DD-PBE0 on HSE06 geometries gives a N self-interstitial adjacent to Ga-site Fe (N_i–Fe_Ga) in alpha-GaN (charge +1, spin 5/2, about C1 symmetry, nucleus: Ga with 4 N at 1.89 to 1.91 Å, 3.63 Å from the atom with the most spin) (remark: a state with opposed spins is lower; not HSE06's ground state; the isotropic part lacks core polarization) a ⁶⁹Ga isotropic hyperfine coupling of -9.44 MHz and an anisotropic part (A∥ − a_iso)/2 of the ⁶⁹Ga hyperfine interaction of -1.32 MHz.
HSE06 predicts that Ga-site Mg adjacent to O-site C (Mg_Ga–C_O) in β-Ga2O3 [C2/m] (charge +2, spin 1/2, on the O site with 3 Ga at a mean 1.91 Å and the Ga site with 6 O at a mean 2.00 Å, about C1 symmetry, nucleus: Ga with 4 O at 1.79 to 1.95 Å, 2.59 Å from the atom with the most spin) (remark: the isotropic part lacks core polarization) has a ⁶⁹Ga isotropic hyperfine coupling of 99.8 MHz and an anisotropic part (A∥ − a_iso)/2 of the ⁶⁹Ga hyperfine interaction of 6.16 MHz.
r2SCAN on HSE06 geometries gives H at an interstitial site adjacent to a P monovacancy (H_i–V_P) in zinc-blende GaP (charge -1, spin 1/2, about Cs symmetry, nucleus: Ga with 4 P at 2.36 to 2.37 Å, 3.96 Å from the atom with the most spin, mean of 2 alike) (remark: the isotropic part lacks core polarization; in a test radical the isotropic part was over 25% off the all-electron value) a ⁶⁹Ga isotropic hyperfine coupling of 98.4 MHz and an anisotropic part (A∥ − a_iso)/2 of the ⁶⁹Ga hyperfine interaction of 5.14 MHz.
HSE06 gives As-site Si adjacent to a Ga-on-As antisite (Si_As–Ga_As) in cubic GaAs (charge 0, spin 1/2, about C1 symmetry, nucleus: Ga with 3 As at 2.43 to 2.47 Å and 1 Ga at 2.52 Å, 2.52 Å from the atom with the most spin) (remark: sensitive to the k-mesh; the isotropic part lacks core polarization) a ⁶⁹Ga isotropic hyperfine coupling of 183 MHz and an anisotropic part (A∥ − a_iso)/2 of the ⁶⁹Ga hyperfine interaction of 51.9 MHz.